| Crystal | Space group | System | Theory | Remark | Result | experiment |
|---|---|---|---|---|---|---|
| TaNbC2 | R-3m | (11-20) surface, 4.7 Å film | WC | doubtful: it includes the strain energy of another functional's geometry | surface energy 3.69 J m⁻² | - |
| cubic TiTaRe$_{2}$(110) surface | Fm-3m | d$_{slab}$ = 4.5 Å | r2SCAN meta-GGA | - | D(E) averaged from about 0.2 eV below to about 0.2 eV above E$_{F}$ 1.152 states/eV per atom | - |
| orthorhombic YAl$_{2}$N$_{3}$ | Cmc2$_{1}$ | neutral point defect v$_{\mathrm{N}}$ (5-fold site), relative to the pure elements, supercell of 36 atoms | PET-OMat-S (machine-learned potential) | - | formation energy 4.12 eV | - |
| zincblende AlAs(110) surface | - | d$_{slab}$ = 8.1 Å | PBE+D3(BJ) | - | electron affinity χ 4.24 eV | AlAs (F-43m): electron affinity 3.5 eV (300 K) |